Simulation summary

compound	space group	system	method	result
Rb₂AsOF₅	I4mm, #107	-	DFT (r2SCAN)	average volume per atom 17.4 Å3/atom
CoSnCl5F	P1	at 1 GPa	DFT (r2SCAN)	lowest zone-centre optic mode frequency (negative when imaginary) 88.65 1/cm
LiKSO4	I-4	-	DFT (PBEsol)	ΔE_f -1.96 eV per atom
Li₃H₃P₂	Pm, #6	-	DD-r²SCANH	calculated band gap E_g 3.51 eV